DFT results

When the reaction Mg-O + NH3 → Mg-NH2 + H-O of one molecule with one Mg-O bond in glassy CaMgSi2O6 (one 1.96-Å bond chosen as typical, the Mg under attack bonded to 4 O, the departing O to 1 Si, 1 Mg and 1 Ca at 104° and 127° to that bond) is calculated with r²SCAN+rVV10 (remark: this method missed its lab check on reaction energies; a learned potential made the glass; other bonds change too; the search is unsure in glasses with a metal; the attacked bond doesn't fully break), the ΔG of reaction at 25 °C, 1 bar per gas is 1.94 eV, the ΔG of reaction at 400 °C, 1 bar per gas is 2.57 eV and the ΔG of reaction at 900 °C, 1 bar per gas is 3.35 eV.